[HSE06] MgV2O5 (space group Cmcm, #63): net magnetic moment = 0.00 μB per atom